First-principles data

Within HSE06, InSc2C MAX phase is found to have a theoretical E_gap of 0.00 eV.

Within r²SCAN+rVV10, silver thioarsenate [Pmn2_1, #31] is found to have a theoretical E_gap of 0.93 eV.

Within HSE06, Dy3WO6(BO3) [P63] (remark: 4f levels left out) is found to have a theoretical E_gap of 4.87 eV.

InZnAgSe3 [C222_1, #20] was studied in HSE06, where its theoretical E_gap equals 1.24 eV.

Within HSE06, As16S17 [P1, #1] is found to have a theoretical E_gap of 2.53 eV.

Zn2TeSe [R3m, #160] was studied in DD-r²SCANH with spin-orbit coupling, where its theoretical E_gap equals 1.54 eV. When ZnSe0.5Te0.5 (alloy, F-43m) is measured, the band gap is 2.12 eV.

Tl4As2S5 [Cm, #8] was studied in HSE06, where its theoretical E_gap equals 1.54 eV.

NaNbO3 [R3c] was studied in HSE06, where its theoretical E_gap equals 4.36 eV. In experiments on NaNbO3 (Pbcm), the band gap is 3.4 eV (photoconductivity).

AgZnGaTe3 [C2221] was studied in HSE06, where its theoretical E_gap equals 1.39 eV.

Within r²SCAN, IrGd [Cmcm, #63] is found to have a theoretical E_gap of 0.00 eV.

Within HSE06 with spin-orbit coupling, chalcopyrite cadmium tin phosphide is found to have a theoretical E_gap of 1.14 eV. In experiments on it, the band gap is 1.15 eV (chalcopyrite).

CsLaTe2 [R-3m] was studied in r²SCAN+rVV10, where its theoretical E_gap equals 1.89 eV.

Within HSE06, BaP3 [P2_1/c, #14] is found to have a theoretical E_gap of 2.05 eV.

Within DD-r²SCANH with spin-orbit coupling, Ca2HfO4 [Pbam] is found to have a theoretical E_gap of 6.70 eV.

SnZnMgO4 [Imma, #74] was studied in HSE06, where its theoretical E_gap equals 3.94 eV.

Bi3In3Se8 [R-3m] was studied in HSE06, where its theoretical E_gap equals 0.00 eV.

Ir2KO6 [P-31m, #162] was studied in r²SCAN, where its theoretical E_gap equals 0.00 eV.

InGd3O6 [Ia-3, #206] was studied in HSE06, where its theoretical E_gap equals 3.67 eV.

spinel Sc2ZnO4 was studied in HSE06, where its theoretical E_gap equals 4.90 eV.

Within an optimally tuned hybrid with spin-orbit coupling, In3AlN4 [Cm] is found to have a theoretical E_gap of 1.43 eV.

Within r²SCAN, Zr2Mn3Ni4 [C2/m] is found to have a theoretical E_gap of 0.00 eV.

TaCsB2O6 [Pmn2_1, #31] was studied in HSE06, where its theoretical E_gap equals 4.97 eV.

Within r²SCAN+U, Li2MnSiO4 [Pmn21] is found to have a theoretical E_gap of 3.94 eV.

rock salt magnesium sulfide was studied in GW (G₀W₀@r²SCAN), where its theoretical E_gap equals 4.86 eV.

Within HSE06, langasite-type STGS is found to have a theoretical E_gap of 5.82 eV.

Within HSE06, Cs2RbAs2Cl9 [P-3m1] is found to have a theoretical E_gap of 3.16 eV.

AgNd5Te4 [Immm, #71] was studied in r²SCAN+rVV10 (remark: 4f levels left out), where its theoretical E_gap equals 0.00 eV.

Within HSE06, Nb16Bi15ErO64 [P1, #1] (remark: 4f levels left out) is found to have a theoretical E_gap of 3.84 eV.

BeTe [F-43m] was studied in evGW0, where its theoretical E_gap equals 3.34 eV. In experiments on it, the band gap is 2.8 eV.

Within r²SCANh, TiMg4N4 [Cmcm, #63] is found to have a theoretical E_gap of 3.22 eV.

Within G0W0 with spin-orbit coupling, Mg3ZnSe4 [Pmn21] is found to have a theoretical E_gap of 3.99 eV.

ZnCdHg2S4 [I-42m, #121] was studied in HSE06, where its theoretical E_gap equals 1.40 eV.